L12 Pd₃Sn (Pm-3m), substitutional Ru impurity at the Sn site, 1 out of 8 by revPBE0 (remark: doubtful: the moment doesn't fit the electron count, so bands are partly filled on this k-mesh) → theoretical energy gap between occupied and unoccupied states 0.000 eV, total magnetic moment per cell 2.75 μ_B, largest local spin magnetic moment μ_spin 2.633 μ_B
YTi₂Pd₉ (P4/mmm), substitutional Cu impurity at the Pd site (site 4 of 4), 1 out of 18 by r²SCAN+rVV10 → substitution energy 0.77 eV
NaAlPb2O6 (R3), neutral Pb vacancy (site 1 of 2), 40-atom cell, from the pure elements by DFT-HSE06 (remark: doubtful: it includes the strain energy of another functional's geometry) → E_f 8.42 eV
Cd₅SSe₄ (Cm) by DFT-r2SCAN → theoretical electronic band gap 1.04 eV
ScSe₅ (Cmcm), substitutional Bi impurity at the Se site (3-fold site), 1 out of 30 by r²SCAN+D3(BJ) → lattice parameter along the a axis 3.728 Å, unit-cell parameter b 13.97 Å, c 12.42 Å, mean dopant–nearest-neighbour distance 2.676 Å, relative change in mean atomic volume 5.045 %
CaCuBi (P63mc), (10-10) surface, 8.0 Å film by DFT-PBEsol → ionisation energy 3.87 eV
tetragonal lead titanium oxide (P4mm), substitutional As impurity at the Ti site, 1 out of 8 by DFT-r2SCAN → lattice parameter along the a axis 3.837 Å, c 4.549 Å, ⟨dNN⟩ (dopant site, 5-fold coordination) 1.923 Å, relative change in mean atomic volume 1.101 %
Zr₄Ta₂Si₃C₂ (C2) by HSE03+SOC → volume 16.9 Å3/atom
HfTaSi (P4/nmm), (100) surface, 5.7 Å thick film by DFT (LDA) → work function Φ 3.92 eV
Ti5Ta2Pd (Fmm2) by DFT-PBEsol → N(E) within ~0.4 eV of EF 1.372 states/eV per atom
SnGe2Si4 (C2), P substituting for Si (site 2 of 8), 1 in 16 by rev-vdW-DF2 (remark: doubtful: it includes the strain energy of another functional's geometry) → substitution energy 0.41 eV
In₂AlN₃ (R3) by DFT-PBEsol → theoretical widest DOS gap near the Fermi level EF 0.630 eV, theoretical energy gap between occupied and unoccupied states 0.630 eV
YSc2Hf3CN5 (Cm) by DFT-PBEsol → volume 11.9 Å3/atom
4Hb-TaS2 (P63/mmc), Ge substituting for Ta (site 1 of 2), 1 in 12 by r²SCAN+D3(BJ) → N(E) within ~0.4 eV of EF 0.469 states/eV per atom
IrCu, (100) film, thickness ≈ 11 Å, indexed as {111} in the underlying cubic cell, Al substituted for the outermost Cu by DFT-HSE06 → N(E) within ~0.2 eV of EF 0.551 states/eV per atom
Ta₄N₅, (100) film, ≈14 Å thick, N → C substitution at the outermost N sites by HSEsol → N(E) within ~0.2 eV of EF 0.210 states/eV per atom